DFT results

monoclinic Cu₆Ni in C2/m, monoclinic, (001) surface plane, 22.5 Å thick film by r2SCAN (remark: doubtful: it includes the strain energy of another functional's geometry) => surface energy γ 1.84 J m-2
orthorhombic CGe₃Sn₂ in Imm2, orthorhombic, (100) surface plane, 9.7 Å thick film by PBEsol => surface energy γ 0.58 J m-2
BaCaZnP2 in Cmc21, (100) surface, 4.2 Å film by r2SCAN => surface energy γ 0.75 J m-2
trigonal AlCo₄W in P3̄m1, trigonal, (101̄0) surface plane, 4.0 Å thick film by r2SCAN => surface energy γ 2.45 J m-2
monoclinic O₂Si in P2₁/c, monoclinic, (001) surface plane, 12.3 Å thick film by MS0 (remark: doubtful: it includes the strain energy of another functional's geometry) => surface energy γ 0.67 J m-2; vs experiment: O2Si (phase not stated): mean surface energy 0.287 J/m²
tetragonal Ni₂Si₂Ti in P4/nmm, tetragonal, (100) surface plane, 3.6 Å thick film by MACE-MPA-0 (machine-learned potential) => surface energy γ 1.78 J m-2
orthorhombic PtSi, (001) surface plane, 8.9 Å thick film by r2SCAN => surface energy γ 1.60 J m-2
monoclinic N₆ScZr₅ in C2/m, monoclinic, (010) surface plane, 14.5 Å thick film by PBEsol => surface energy γ 3.03 J m-2